Relaxed structures from a DFT study of one Cl atom on free-standing graphene with a single C vacancy whose 3 rim atoms are replaced by N

They can include metastable forms, forms that only their symmetry keeps from distorting, and reference structures, such as a clean host or a free molecule. Many lattices were held, and may come from another functional. Learned potentials proposed many of the starting structures, and made any amorphous part.

A sheet (68 C, 1 Cl and 3 N atoms), relaxed in r2SCAN+rVV10:
72
Lattice="14.7365 0 0 -7.3683 12.7622 0 0 0 14" pbc="T T F"
N 6.076 12.018 5.66
C 7.369 1.419 5.843
C 9.837 1.413 5.797
C 12.328 1.395 5.801
C 8.606 2.123 5.809
C 11.092 2.106 5.789
C 8.6 3.547 5.799
C 11.065 3.537 5.79
C -1.228 3.559 5.846
C 9.83 4.25 5.784
C -2.458 4.257 5.795
C 7.372 4.257 5.815
C -2.458 5.676 5.779
C -0.002 5.683 5.826
C 4.912 5.674 5.842
C 7.37 5.677 5.799
C 9.823 5.673 5.777
C -3.685 6.382 5.771
C -1.232 6.384 5.792
C 1.225 6.38 5.839
C 6.14 6.393 5.808
C 8.594 6.39 5.784
C -3.683 7.797 5.779
C -1.23 7.799 5.791
C 1.225 7.798 5.819
C 3.682 7.795 5.829
C 6.141 7.816 5.795
C 8.594 7.817 5.789
C -4.911 8.507 5.794
C -2.456 8.504 5.791
C -0.002 8.507 5.806
C 2.45 8.505 5.823
C 4.907 8.509 5.814
C 7.368 8.555 5.788
C -4.9 9.921 5.844
C -2.448 9.92 5.826
C -0.003 9.925 5.82
C 2.442 9.919 5.815
C 4.895 9.927 5.803
C 7.371 9.982 5.798
C -1.231 10.633 5.84
C 1.222 10.632 5.824
C 3.671 10.629 5.805
C 6.099 10.687 5.753
C 3.675 12.04 5.805
C 1.223 12.056 5.831
C 4.935 12.702 5.755
C 2.453 12.759 5.816
C 7.367 0.002 5.852
C -1.183 2.144 5.899
C 6.133 2.128 5.878
C 6.137 3.544 5.859
C 1.215 3.563 5.949
C 4.909 4.248 5.879
C -0.004 4.268 5.867
C 2.448 4.256 5.942
C 2.454 5.665 5.876
C 3.685 6.38 5.851
C -3.674 10.626 5.866
C -6.104 10.668 5.895
C -3.675 12.034 5.949
C -1.236 12.056 5.876
C -2.459 12.754 5.942
C 4.894 1.424 5.963
C 3.679 3.529 5.964
N -0.007 1.508 6.091
C 3.677 2.123 6.06
C 1.129 2.151 6.103
N -6.066 12.004 6.086
C -4.94 12.666 6.101
C 2.406 1.39 6.422
Cl 2.441 1.409 8.34

A sheet (68 C, 1 Cl and 3 N atoms), relaxed in r2SCAN+rVV10:
72
Lattice="14.7365 0 0 -7.3683 12.7622 0 0 0 14" pbc="T T F"
C 4.911 5.675 5.846
C 7.367 5.68 5.836
C 9.823 5.675 5.845
C -3.686 6.382 5.846
C 3.682 6.382 5.847
C 6.14 6.396 5.83
C 8.594 6.395 5.829
C -3.684 7.799 5.842
C 3.681 7.799 5.845
C 6.141 7.82 5.812
C 8.593 7.82 5.811
C -4.909 8.512 5.824
C 4.906 8.512 5.827
C 7.367 8.562 5.791
C -4.896 9.927 5.821
C 4.893 9.927 5.825
C 7.367 9.988 5.761
C -3.671 10.629 5.849
C -6.099 10.689 5.773
C 6.096 10.69 5.777
N -6.068 12.024 5.762
N 6.065 12.024 5.766
C -4.928 12.703 5.847
C 7.367 0 5.889
C 2.413 1.392 5.899
C 4.899 1.413 5.882
C 7.367 1.418 5.883
C 9.835 1.413 5.884
C 12.321 1.392 5.901
C -1.184 2.138 5.949
C 1.182 2.137 5.949
C 3.646 2.106 5.886
C 6.13 2.124 5.878
C 8.603 2.124 5.879
C 11.087 2.106 5.889
C 3.672 3.537 5.876
C 6.136 3.545 5.866
C 8.598 3.545 5.867
C 11.062 3.536 5.877
C -1.225 3.556 5.889
C 1.222 3.556 5.888
C -2.456 4.254 5.866
C -0.002 4.264 5.889
C 2.453 4.255 5.865
C 4.904 4.25 5.863
C 7.367 4.258 5.856
C 9.829 4.251 5.863
C -2.458 5.672 5.857
C -0.001 5.678 5.874
C 2.455 5.672 5.857
C -1.23 6.381 5.864
C 1.227 6.381 5.865
C -1.228 7.797 5.863
C 1.226 7.797 5.865
C -2.454 8.505 5.855
C -0.002 8.506 5.871
C 2.451 8.505 5.859
C -2.446 9.919 5.862
C -0.001 9.923 5.879
C 2.443 9.919 5.866
C -1.226 10.632 5.88
C 1.223 10.632 5.882
C 3.668 10.629 5.854
C -3.671 12.04 5.866
C 3.668 12.04 5.872
C -1.227 12.052 5.887
C 1.224 12.052 5.889
C 4.925 12.703 5.852
C -2.454 12.758 5.884
C 2.451 12.758 5.889
N -0.001 1.503 6.053
Cl 0.001 0.571 8.239

A sheet (68 C, 1 Cl and 3 N atoms), relaxed in r2SCAN+rVV10:
72
Lattice="14.7365 0 0 -7.3683 12.7622 0 0 0 14" pbc="T T F"
C 4.918 0.001 5.942
C 2.407 1.39 5.944
C 4.899 1.415 5.934
C 3.644 2.105 5.932
C 6.134 2.127 5.943
C 3.674 3.537 5.934
C 4.908 4.25 5.943
C 2.459 4.26 5.942
C 2.466 5.68 5.946
C -1.217 12.059 5.946
C 7.376 0.007 5.954
C 9.835 0.011 6.019
C 7.372 1.424 5.959
C 9.844 1.425 6.03
N -0.009 1.501 6.028
C 1.168 2.14 5.967
C 8.606 2.134 5.99
C 6.141 3.546 5.95
C 8.603 3.548 5.989
C 11.067 3.545 6.03
C -1.217 3.574 6.028
C 1.226 3.563 5.96
C -2.448 4.269 6.025
C 0.007 4.277 5.981
C 7.37 4.256 5.972
C 9.836 4.255 6.003
C -2.448 5.681 5.998
C 0.01 5.693 5.966
C 4.918 5.673 5.957
C 7.373 5.677 5.988
C 9.833 5.678 5.999
C -3.677 6.387 5.998
C -1.217 6.393 5.979
C 1.24 6.394 5.952
C 3.693 6.387 5.953
C 6.149 6.388 5.988
C 8.601 6.393 6.002
C -3.673 7.803 5.997
C -1.213 7.809 5.969
C 1.243 7.809 5.96
C 3.696 7.806 5.976
C 6.155 7.813 6.028
C 8.602 7.812 6.028
C -4.897 8.51 6.022
C -2.442 8.514 5.978
C 0.013 8.517 5.962
C 2.471 8.515 5.983
C 4.926 8.514 6.016
C -4.883 9.922 6.024
C -2.434 9.925 5.965
C 0.015 9.935 5.96
C 2.469 9.935 6.019
C -3.663 10.631 5.979
C -1.212 10.641 5.952
C 1.24 10.646 5.983
N -6.075 12.004 6.018
C -3.671 12.044 5.958
C 1.239 12.061 5.979
C -4.932 12.706 5.964
C 11.085 2.12 6.07
C -1.162 2.156 6.079
C 7.377 8.542 6.067
C 4.919 9.929 6.107
C 3.687 10.639 6.098
C -6.084 10.68 6.073
C 3.689 12.059 6.108
C 12.326 1.405 6.154
C 7.378 9.972 6.151
C 6.132 10.634 6.258
C 4.907 12.757 6.257
N 6.043 11.997 6.553
Cl 6.771 12.414 8.068

A sheet (68 C, 1 Cl and 3 N atoms), relaxed in r2SCAN+rVV10:
72
Lattice="14.7365 0 0 -7.3683 12.7622 0 0 0 14" pbc="T T F"
Cl 6.15 11.403 5.735
N 13.152 0.235 6.296
C 6.187 10.352 7.088
C 12.212 0.215 7.217
C 4.926 9.84 7.457
C 7.425 9.853 7.506
C 3.718 10.634 7.487
N -6.087 11.955 7.535
C 3.708 12.074 7.477
C -6.064 10.622 7.592
C 2.495 9.931 7.732
C 9.858 0.005 7.769
C 4.923 8.471 7.827
C 1.26 10.636 7.823
C 1.254 12.051 7.839
C -4.96 12.674 7.768
C 2.378 1.357 7.932
C 12.277 1.483 7.893
C 6.154 7.772 7.941
C 2.479 8.509 7.887
C 7.392 8.481 7.9
C -4.878 9.889 7.857
C 0.028 9.925 7.934
C -3.661 10.608 7.893
C -1.204 10.626 7.949
C -3.686 12.02 7.853
C -1.218 12.042 7.929
C -2.461 12.74 7.92
C 0.013 12.753 7.928
C 4.883 1.39 7.97
C 7.362 1.406 7.998
C 9.831 1.423 7.953
C 1.138 2.111 8.046
C 3.62 2.073 7.994
C 6.12 2.103 8.03
C 1.251 7.805 8.012
C 3.691 7.78 7.95
C -4.894 8.487 8.033
C 0.021 8.51 8.017
C -2.43 9.911 7.983
N -0.04 1.479 8.062
C 8.598 2.115 8.055
C 11.054 2.146 8.077
C -1.19 2.16 8.067
C 1.211 3.541 8.108
C 3.657 3.506 8.066
C 6.127 3.521 8.102
C 2.444 4.235 8.09
C 4.892 4.22 8.097
C 4.906 5.645 8.091
C 2.457 5.659 8.095
C 1.241 6.387 8.107
C 3.685 6.364 8.061
C 6.141 6.356 8.086
C -3.671 7.791 8.139
C -1.208 7.802 8.114
C 8.61 7.781 8.08
C -2.438 8.503 8.082
C 8.591 3.53 8.178
C -1.227 3.572 8.209
C 7.359 4.231 8.168
C 0.002 4.268 8.194
C 0.01 5.687 8.188
C 7.366 5.652 8.168
C -3.68 6.379 8.241
C -1.216 6.388 8.202
C 8.596 6.37 8.192
C 11.047 3.554 8.251
C 9.818 4.249 8.253
C -2.458 4.266 8.265
C -2.45 5.679 8.261
C 9.826 5.668 8.254
